## spinel ZnGa2O4 (space group Fd-3m)
GFN1-xTB (tight binding) results
volume: 11.7 A^3/atom

## CrCo2Ni9 (space group P4/mmm, tetragonal)
LDA results
volume: 10.1 A^3/atom